Computed values

## AgRu2 (P-6m2)
r2SCAN results
D(E) averaged from about 0.2 eV below to about 0.2 eV above E_F: 0.630 states/eV per atom
spin polarization near the Fermi level: -11.10 %
largest local spin magnetic moment μ_spin: 1.215 μ_B